DFT results

We ran DFT (r2SCAN) on Na substituting for Pb (next to 3 Se and 3 Te) in Pb4SSe2Te (R3m) (1 in 16) and found that its substitutional energy is -0.5 eV.
When substitutional Zr on the Ti site (ZrTi) in trigonal PdTiTe$_{4}$ (P$\bar{3}$m1, No. 164) (substitution level 1/4) is calculated with MACE-MPA-0 (machine-learned potential) (remark: doubtful: it includes the strain energy of another functional's geometry), the substitutional energy is -0.6 eV.
We ran MACE-MPA-0+D3(BJ) (machine-learned potential) on Ge substituting for P (next to 4 In) in InGaPAs (P-4m2) (1 in 8) and found that its substitutional energy is 0.9 eV.
When substitutional Cd on the Au site (CdAu) in tetragonal Au$_{2}$Ti (I4/mmm, No. 139) (substitution level 1/18) is calculated with DFT-PBEsol, the substitutional energy is 1.0 eV.
When Mg substituting for Nb in Nb2C (P-3m1) (1 in 18) is calculated with DFT (r2SCAN), the substitutional energy is 1.8 eV.
We ran mBEEF on substitutional I on the Se site (ISe) (next to 2 Cu and 3 Sc) in monoclinic CuScSe$_{2}$ (P2/m, No. 10) (substitution level 1/16) (remark: doubtful: it includes the strain energy of another functional's geometry) and found that its substitutional energy is 1.6 eV.
We ran DFT (r2SCAN) on In substituting for Os in Cs2K2OsO4 (C2/m) (1 in 4) (remark: doubtful) and found that its substitutional energy is 0.7 eV.
When substitutional Ge on the In site (GeIn) in hexagonal In$_{3}$Ni$_{3}$Mg$_{2}$ (P6$_{3}$/mcm, No. 193) (substitution level 1/12) is calculated with PET-OMat-S (machine-learned potential), the substitutional energy is -0.2 eV.